Simulation summary

am-InGaZnO₄, O atom (bonded to 1 In and 3 Zn; 2.64 Å from the defect) at an O vacancy holding two H (charge +2; as one H on metal and a hydroxyl; the missing O was bonded to 2 Ga and 1 Zn; nearest metals Ga at 2.0 Å, Zn at 2.1 Å, Ga at 2.5 Å, Ga at 3.1 Å and In at 3.4 Å)
functional: LAK on r2SCAN geometries
remark: such values missed their lab check; a learned potential made the glass
C_Q(¹⁷O): -2.82 MHz